ThCu4Zn2 [I4/mmm]; r2SCAN; net magnetization 0.00 μ_B/atom
BaSm₂O₄ [Pnma, orthorhombic]; r2SCAN; formation enthalpy -3.48 eV atom⁻¹
strontium selenite [P2₁/m, monoclinic]; HSE06; theoretical lowest direct bandgap 5.22 eV; volumetric mass density 4.59 g/cm3; E_hull (compound itself excluded from the hull) -118 meV atom⁻¹
cadmium metatantalate [Pbcn, orthorhombic]; HSE06; theoretical VBM–CBM gap 5.67 eV
V4GaC3 [P63/mmc], interstitial Co; LDA; binding energy Eb of one inserted Co atom -1.82 eV; volume occupied by a single inserted Co atom 8.6 Å³; change in total magnetic moment of the cell on adding one Co atom 0.00 μB
Ta₂MnFe₃ (10-10) [P6₃/mmc, hexagonal]; r2SCAN; specific surface energy 2.95 J m⁻²
MgZn4O5 [P3m1]; a search for hops corrected in HSE06 (with a learned potential, which alone relaxed some or all structures); HSE06 diffusion barrier for interstitial copper along the most favourable path 0.387 eV
YMn₂B₆ [Immm, orthorhombic], without spin polarization; r2SCAN; volumetric mass density 5.50 g/cm3; cohesive energy 5.80 eV atom⁻¹; density of states at the Fermi energy 0.576 per eV per atom
RhGe₇Te₁₆ [C2, monoclinic]; r²SCAN+rVV10; elastic shear modulus 13 GPa; modulus of elasticity 33 GPa
Zr2BN [R-3m]; r2SCAN; elastic shear modulus 129 GPa; modulus of elasticity 321 GPa
RhAsTe [P2₁3, cubic], H interstitial; a hydrogen-like model (on r²SCAN+rVV10's band mass) (remark: a hydrogen-like estimate); donor level below the CBM 0.04 eV; depth of the deepest CTL from the closest band edge 0.04 eV
TbRuGa₃ (210) [Pm-3m, cubic]; r2SCAN; specific surface energy 1.56 J m⁻²